We ran r²SCAN on MgRuPdIn in F$\bar{4}$3m (under biaxial strain of -1.6% in the (111) plane) (remark: without LO-TO splitting) and found that its highest zone-center phonon frequency is 295 cm⁻¹.

We ran SevenNet-0 (machine-learned potential) on Ag$_2$LiAsSe$_4$ in I$\bar{4}$ (remark: without LO-TO splitting) and found that its highest zone-center phonon frequency is 262 cm⁻¹.

When WMoIrPt in Pmmm is calculated with r²SCAN (remark: without LO-TO splitting), the highest zone-center phonon frequency is 189 cm⁻¹.

When ordered GeS$_{0.2}$Te$_{0.8}$ in C2/m is calculated with SevenNet-l3i5 (machine-learned potential) (remark: without LO-TO splitting), the highest zone-center phonon frequency is 159 cm⁻¹.

When Ag$_2$BC$_2$ in I4/mmm is calculated with PET-OMat-S (machine-learned potential) (remark: without LO-TO splitting), the highest zone-center phonon frequency is 1479 cm⁻¹.

We ran MACE-MPA-0 (machine-learned potential) on L12 FePd$_3$ (under 7.5 GPa pressure) (remark: without LO-TO splitting) and found that its highest zone-center phonon frequency is 227 cm⁻¹.

We ran r²SCAN on ScMoV$_4$ in F$\bar{4}$3m (remark: without LO-TO splitting) and found that its highest zone-center phonon frequency is 308 cm⁻¹.

When Pd3WSe5 in R3 is calculated with GGA-PBEsol (remark: without LO-TO splitting), the highest zone-center phonon frequency is 249 cm⁻¹.